Calculated properties

GGA-PBEsol run on Ba₂ZrSnO₆ [#225] finished: CBM effective mass = 0.46 m_e
GGA-PBE run on Sr₂HfZrO₆ [#12] finished: CBM effective mass = 0.63 m_e
LDA run on Mg₂SnSiN₄ [#7] finished: CBM effective mass = 0.27 m_e
r²SCAN+rVV10 run on AlIn₂Ga₂P₅ [#119] finished: CBM effective mass = 0.38 m_e